## Pb₄SnS₄Te (112̄0) in #160, 4.2 Å thick film
LDA results
calculated smallest direct gap: 1.334 eV

## α′-CoFe, point defect Mo_{Fe}, 1 out of 16
MACE-MPA-0 (machine-learned potential) results
substitution energy: 1.1 eV

## In₁₇BiAs₁₈ in #160
GGA-PBEsol results
remark: doubtful
largest spin moment on one atom: 0.029 μB

## MgIn₂ (001) in #15, 20.6 Å thick film
r²SCAN results
surface energy: 0.6 J/m2

## WFeCo₂ in #123
HISS results
density of states within about 0.4 eV of the Fermi level: 0.200 states/eV per atom

## CaPd₂GeSi in #107
GGA-PBEsol results
elastic constant C33: 171.5 GPa
elastic constant C44: 44.29 GPa
Poisson's ratio (Hill average): 0.348
longitudinal speed of sound in a polycrystal: 4.838 km/s
transverse speed of sound in a polycrystal: 2.336 km/s
elastic Debye temperature: 300.2 K

## ordered In₀.₅Ga₀.₅Sb (010) in #31, 18.0 Å thick film
HSEsol results
electron affinity: 4.0 eV

## ScInGaN₃ in #12, point defect V_{Sc}⁰, 24-atom simulation cell
TASK results
net spin moment of the cell: 3 μB
largest spin moment on one atom: 0.503 μB